First-principles data

| Formula | Space group | Method | Formation enthalpy [eV per atom] |
|---|---|---|---|
| Ru$_{2}$Os$_{2}$B$_{3}$ | R3m, No. 160 | r2SCAN | -0.2 |
| pyrochlore Cd$_{2}$Nb$_{2}$O$_{7}$ | - | r2SCAN | -2.4 |